{"compound": "single interstitial Nb atom in a-Ru50Zr50", "system": "relaxed from the largest voids, mean over sites", "method": "r2SCAN", "remark": "a learned potential made the glass", "Bader charge of Nb at the transition state of the easiest hop [e]": 0.27, "QTAIM atomic volume of Nb at the saddle point of the hop with the smallest migration barrier [Å³]": 18.9, "magnetic moment of Nb at the saddle point of the lowest-barrier hop [Bohr magnetons]": 0, "distance from Nb to its nearest atom at the easiest hop's saddle [Å]": 2.40}
{"compound": "single interstitial Nb atom in a-TiB2", "system": "relaxed from the largest voids, mean over sites", "method": "r2SCAN", "remark": "a learned potential made the glass", "net Bader charge on Nb in the relaxed resting position [e]": 1.07, "volume assigned to niobium at rest by Bader partitioning of the charge density [Å³]": 14.0, "μ(Nb) at the equilibrium site [Bohr magnetons]": 0, "nearest-neighbor distance of Nb in the relaxed structure [Å]": 2.29}